Simulation summary

r²SCAN+SOC predicts that BaCaLa (P4/nmm) has an average DOS within approximately ±0.2 eV of the Fermi level of 1.323 states/eV per atom.

DFT-PBEsol predicts that CoAu5 (P4/mmm, no. 123) has an average DOS within approximately ±0.2 eV of the Fermi level of 0.772 states/eV per atom, a spin polarisation near the Fermi level of -56.67 % and a maximum local spin moment of 1.772 μ_B.

DFT-r2SCAN gives the Ir2CoNi(100) surface (I-4m2, no. 119) (slab thickness = 5.4 Å) an average DOS within approximately ±0.2 eV of the Fermi level of 1.081 states/eV per atom, a spin polarisation near the Fermi level of -19.04 % and a maximum local spin moment of 2.162 μ_B.

DFT-HSE06 gives the Co3Pt4Cu(110) surface (P4/mmm, no. 123) (slab thickness = 9.5 Å) (remark: doubtful: the cells may be in different spin or electronic states, so their differences needn't come from the stated change) an average DOS within approximately ±0.2 eV of the Fermi level of 0.300 states/eV per atom, a spin polarisation near the Fermi level of -28.40 % and a maximum local spin moment of 2.581 μ_B.

DFT-r2SCAN gives the SrMgPdGe2(100) surface (I-4m2, no. 119) (slab thickness = 4.3 Å) (remark: doubtful) an average DOS within approximately ±0.2 eV of the Fermi level of 0.480 states/eV per atom.

DFT-HSE06 gives the ScMnRuSi2(100) surface (I-4m2, no. 119) (slab thickness = 5.8 Å) an average DOS within approximately ±0.2 eV of the Fermi level of 0.273 states/eV per atom, a spin polarisation near the Fermi level of 2.91 % and a maximum local spin moment of 3.992 μ_B.

r²SCAN+SOC predicts that the Ta2InSe2S2(100) surface (Imm2, no. 44) (slab thickness = 8.5 Å) has an average DOS within approximately ±0.2 eV of the Fermi level of 0.337 states/eV per atom.

DFT-HSE06 gives the TaRhP(001) surface (Pnma, no. 62) (slab thickness = 10.7 Å) an average DOS within approximately ±0.2 eV of the Fermi level of 0.581 states/eV per atom.

DFT-r2SCAN predicts that the Sc2AuGa3(11-20) surface (P3m1, no. 156) (slab thickness = 4.3 Å) (remark: doubtful) has an average DOS within approximately ±0.2 eV of the Fermi level of 0.751 states/eV per atom.

DFT-r2SCAN gives the NbWMo2(110) surface (F-43m, no. 216) (slab thickness = 4.5 Å) an average DOS within approximately ±0.2 eV of the Fermi level of 0.968 states/eV per atom.

HISS gives a film with its surfaces parallel to the (110) planes of MnPtCuAl (approx. thickness 11 Å, In instead of the outermost Al) an average DOS within approximately ±0.2 eV of the Fermi level of 0.306 states/eV per atom, a spin polarisation near the Fermi level of -15.80 % and a maximum local spin moment of 4.439 μ_B.

DFT-HSE06 predicts that the Ba2CuO4(001) surface (I4/mmm, no. 139) (slab thickness = 12.8 Å) has an average DOS within approximately ±0.2 eV of the Fermi level of 0.123 states/eV per atom.